Simulation summary

Crystal & Symmetry & Case & Functional & Remark & Result \\
\hline
clean Si(100)-p(2×2) with buckled dimers & - & one impact of a neutral 12 eV H atom, incident along the normal, on a line that passes 1.79 Å from Si at the top and 0.84 Å from Si 1.4 Å below the top, slab at 0 K, depths below the host's highest atom, negative above it & r²SCAN molecular dynamics & one trajectory, not a mean & kinetic energy of the substrate at t = 7.4 fs 0.11 eV; kinetic energy of the substrate at t = 8 fs 0.23 eV; kinetic energy of the substrate at t = 17.2 fs 0.31 eV; kinetic energy of the substrate at t = 26.5 fs 0.16 eV; kinetic energy of the substrate at t = 34.7 fs 0.33 eV; kinetic energy of the substrate at t = 44.3 fs 0.29 eV \\
Hf$_{0.5}$Zr$_{0.5}$O$_{2}$ (polar orthorhombic Pca2₁) doped with Ca on 6.25% of the cation sublattice and charge-balanced by vacancies on 3.12% of O sites & - & (111) film at -2% biaxial strain, one quasi-random Hf15Zr15Ca2O62 cell, uniform polarization reversal with the polar and spacer layers swapping roles & DFT-LDA & not checked against measurements & polarization switching barrier 62.6 meV per formula unit; total energy change on polarization reversal with the dopant configuration frozen 56.6 meV per formula unit; half the switched polarization along c 51.3 μC/cm² \\
wurtzite GaN & P63mc & Al on Ga's site next to Fe on Ga's site, net spin 5 μB at charge 0 and 4 μB at charge -1 & HSE06 hybrid DFT & - & (-1/0) charge transition level above the VBM 2.69 eV; (-1/0) charge transition level below the CBM 0.52 eV \\
CH$_{3}$NH$_{2}$_ads → CH$_{3}$NH_ads + H_ads on aluminum-terminated Ni$_{2}$Al$_{3}$(10$\bar{1}$1) & - & - & optB88-vdW//rev-vdW-DF2 & the same calculation in rev-vdW-DF2 missed its lab check & intrinsic activation energy of the surface step, from the adsorbed reactant 0.77 eV; TS energy vs. gas-phase reactant -0.55 eV \\
gas-phase dissociation AlCl2(NHtBu) → AlCl(NHtBu) + Cl & - & - & CCSD(T)//ωB97X-D3(BJ) & not checked against measurements & BDE at 0 K 5.08 eV \\
amorphous In-Ga-Zn oxide (In:Ga:Zn = 2:3:1) & - & In atom (bonded to 5 O and 1 H; to 6 O without the defect; 2.31 Å from the defect) at an O vacancy holding one H (charge +1; as H on metal; the missing O was bonded to 2 In and 2 Ga; nearest metals Ga at 1.9 Å, In at 2.3 Å, Ga at 2.5 Å, In at 2.8 Å and Ga at 3.6 Å) & LAK on r²SCAN geometries & such values missed their lab check, which had only other elements; a learned potential made the glass; the sign means little, as η is near 1 & ¹¹⁵In quadrupolar coupling constant C_Q 168 MHz \\
MoO$_{3}$/Mo(321) & - & 1.11 nm² cell & RPBE//rev-vdW-DF2 & not checked against measurements & adsorption energy per adsorbate averaged over the adlayer, 0.9 per square nanometre, negative if bound -5.88 eV; adsorption energy per adsorbate averaged over the adlayer, 3.6 per square nanometre, negative if bound -5.72 eV; adsorption energy per adsorbate averaged over the adlayer, 7.2 per square nanometre, negative if bound -3.96 eV; adsorption energy per adsorbate averaged over the adlayer, 8.1 per square nanometre, negative if bound -3.55 eV \\
a-InGaO (In:Ga = 1:5) & - & O atom (bonded to 2 In and 2 Ga; 2.66 Å from the defect) at an O vacancy holding one H (charge +1; as H on metal; the missing O was bonded to 1 In and 2 Ga; nearest metals Ga at 2.0 Å, In at 2.1 Å, Ga at 3.0 Å, Ga at 3.1 Å and Ga at 3.6 Å) & HSE06 on r²SCAN geometries & such values missed their lab check; a learned potential made the glass & nuclear quadrupole coupling constant C_Q of ¹⁷O -4.80 MHz \\
a Ga dangling bond (backed by two Sb and one O) near the interface of Al2O3 on Ga-terminated GaSb(001) & - & 0.2 Å into the GaSb from interface 1, the upper cation-terminated (001) face of GaSb against Al2O3, total charge 0, reaction: Ga• + H2O → Ga-OH + H & r²SCAN + harmonic transition-state theory & one path at one site in one model; more than one step, with one saddle converged; the released atom ends up bonded, not free; the products have a lower arrangement; only H's modes are counted, with one too many at the saddle; no tunnelling; not checked against measurements & ratio of reverse rate constants for H and D, k$_{r}$(H)/k$_{r}$(D), at 125 °C 1.2; ratio of reverse rate constants for H and D, k$_{r}$(H)/k$_{r}$(D), at 400 °C 1.1 \\
Hf_Ge-doped rutile-type GeO$_{2}$ (P42/mnm) at 6.25% Ge-site occupancy (2.2×10^21 cm^-3) & - & periodic array of neutral dopants, at the undoped r2SCAN lattice, no spin-orbit coupling & LAK on r²SCAN geometries & the same calculation in HSE06 missed its lab check & calculated bandgap shift upon doping, measured between the host-like band edges 0.319 eV \\
gas-phase ion-pair formation e⁻ + Pd(NH2)(acac) → Pd(NH2)⁺ + acac⁻ + e⁻ & - & acac: acetylacetonato & B2GP-PLYP-D3(BJ)//ωB97X-D3(BJ) & not checked against measurements & reaction threshold energy from thermochemistry at 0 K 8.09 eV \\
amorphous Al2SiO5 & - & reaction Si-O + HCl → Si-Cl + H-O of one molecule with one Si-O bond, at one 1.63 Å bond picked as typical, with the attacked Si bonded to 4 O, and the leaving O to 2 Si at an angle of 137° to the bond & transition-state theory on r²SCAN+rVV10 & not checked against measurements; a learned potential made the glass; other bonds change too; may be several orders of magnitude too high; the search is unsure in glasses with a metal; includes a lasting rearrangement of the glass; no tunnelling or back reaction & base-10 logarithm of the per-bond reaction rate in s⁻¹ under equilibrium with the gas phase (p = 1 bar, T = 25 °C) -26.6 \\
the reaction CHCO* → CH* + CO* on Al/Ru-terminated RuAl(110) & - & - & r²SCAN+rVV10//rev-vdW-DF2 & not checked against measurements; the slab's lower magnetic state isn't used & ΔE of reaction with adsorbates at infinite separation -1.31 eV \\
near-interface oxygen vacancy in a-Y$_{2}$O$_{3}$/a-SiO$_{2}$ & - & 1.3 Å into the amorphous Y2O3 from interface 1, total charge 0, reaction: among the atoms of the O vacancy + H2, a step that breaks Y-O, Y-H, Y-O and Y-H and forms Y-H, Y-O, Y-H and Y-H & HISS & one path at one site in one model; an end point may not be fully relaxed; the path dips below its end; not checked against measurements & E$_{FS}$ − E$_{IS}$ 0.19 eV \\
gas-phase ion-pair formation e⁻ + Co(acac)(C2H4) → Co(C2H4)⁺ + acac⁻ + e⁻ & - & acac: acetylacetonato & ωB97M-V//ωB97X-D3(BJ) & not checked against measurements & reaction threshold energy from thermochemistry at 0 K 7.96 eV \\
MoF$_{6}$ on the unpassivated, Ti-terminated (111) surface of TiN & - & coverage 1.08 per nm², intact & r²SCAN+rVV10 & this method missed its lab check; the slab's magnetism is unchecked; the slab's magnetism is probably much exaggerated; at best metastable, as a reacted form is lower in r2SCAN+rVV10 & binding energy to the surface (negative if bound) -4.54 eV \\